Computed values

compound; case; theory; remark; charge state with the lowest formation energy at every Fermi level in the InAs gap [e]
near-interface indium dangling bond (backed by two arsenic atoms and one oxygen atom) in a stack of HfO₂ on indium-terminated InAs(001); 0.2 Å into the InAs from interface 1, the upper cation-terminated (001) face of InAs against HfO2; HISS; "one site in one model; shallow levels aren't counted"; 1
In on As's site near the interface of Al2O3 on In-terminated InAs(001); 5.1 Å into the InAs from interface 1, the upper cation-terminated (001) face of InAs against Al2O3, at a site bonded to 4 In; TASK; "one site in one model; shallow levels aren't counted; a stable charge may be missing"; -1